Calculated properties

| Crystal | Space group | System | Theory | Mean distance from H to 3 Mo neighbours (for the defect's H) [Å] | Net spin moment [μB] |
|---|---|---|---|---|---|
| 2H-molybdenum(IV) sulfide | P6$_{3}$/mmc | V$_{S}$-H$_{i}$ complex, 2H structure, cell fixed at measured values, net charge +1, local symmetry C_3v | r2SCAN meta-GGA | 2.047 | 0 |